[HSE06] Cs2Au2Zn2Te3Se (Cm): ΔEf = -0.75 eV atom⁻¹
[TM] InGa3P3As (R3m), on the lattice of InGa3P3Sb: theoretical minimum direct band gap = 0.227 eV